Computed values

Within HISS, a regular Si-Si bond with added 2 F near the interface of SiO2 on Si0.5Ge0.5(001) strained to Si (1.6 Å into the Si0.5Ge0.5 from interface 1) (remark: one site in one model; one charge is only metastable; the same calculation in HSE06 missed its lab check) is found to have a Fermi level position above the Si₀.₅Ge₀.₅ VBM where the stable charge state changes between +2 and +1 of -0.49 eV.